Simulation summary

formula & space group & system & functional & remark & result & measured \\
\hline
orthorhombic HfGe$_2$SiO$_8$ & Cmmm, No. 65 & point defect N$_{\mathrm{O}}$ (next to 2 Ge and 1 Hf), 6.25% N & PBE & - & total magnetic moment per cell 1 μB; largest local magnetic moment (spin contribution) 0.871 μB & - \\
zinc-blende ZnS & F-43m & (110) surface, 13.3 Å film & RPBE & - & theoretical E$_{gap}$ 2.50 eV & bulk ZnS (cubic, F-43m): band gap 3.8 eV (single crystal) \\
rhombohedral Mg$_2$Cd$_2$HgS$_5$ & R3m, No. 160 & - & PET-MAD-S 1.6 (machine-learned potential) & - & atomic volume 24.5 Å^3/atom & - \\
cubic SnSi$_3$C$_4$ & P-43m, No. 215 & point defect Ga$_{\mathrm{Sn}}$, 1 in 4 & revPBE & - & substitution energy E$_{sub}$ -0.08 eV & - \\
S-MgCuAl$_2$ & - & - & PBEsol & - & D(E) averaged from about 0.2 eV below to about 0.2 eV above E$_F$ 0.274 states/eV per atom & - \\
trigonal MgZnO$_2$ & P3m1, No. 156 & neutral point defect Mg$_{\mathrm{Zn}}$, 36-atom cell & HSE06 & - & theoretical largest eigenvalue gap in the neighborhood of the Fermi level 3.688 eV; theoretical energy gap between occupied and unoccupied states 3.688 eV & Mg0.5Zn0.5O (alloy): band gap 4.5 eV (film, metastable solid solution) \\
Al2PAs & R3m & neutral Al vacancy (next to 3 As and 1 P), under +1% of biaxial strain in the (0001) plane ({111} on the underlying cubic axes), 64-atom cell & PBE+D3 & doubtful: the moment doesn't fit the electron count, so bands are partly filled on this k-mesh & theoretical largest eigenvalue gap in the neighborhood of the Fermi level 1.059 eV; theoretical energy gap between occupied and unoccupied states 0.000 eV & - \\
WGeSi & I4mm & neutral Si-on-Ge antisite, 27-atom cell, from the pure elements & r2SCAN & doubtful: it includes the strain energy of another functional's geometry & ΔE$_f$ -0.60 eV & - \\
HfPdBi & I4mm & - & PET-OMat-S (machine-learned potential) & - & elastic tensor component C$_{44}$ 21.62 GPa; polycrystalline Poisson's ratio ν (Hill average) 0.395; v$_L$ (polycrystal) 3.019 km s⁻¹; S-wave velocity of the polycrystalline material 1.260 km s⁻¹; Θ$_D$ (elastic) 151.2 K & - \\
Ni2CuAl3 & Cmmm & (010) surface, 12.3 Å film & PBEsol & - & theoretical E$_{gap}$ 0.00 eV & - \\
CsGaS$_2$-mC16(0 0 1) surface & - & 13.8 Å film & SCAN & - & CBM depth below vacuum 2.47 eV & - \\
orthorhombic CdHg$_2$Te$_3$(0 1 0) surface & Imm2, No. 44 & 13.8 Å film & SevenNet-0 (machine-learned potential) & - & specific surface energy 0.07 J/m² & - \\